* V₃Ir₅ (Amm2, #38): HISS density of states within about 0.4 eV of the Fermi level 0.470 states/eV per atom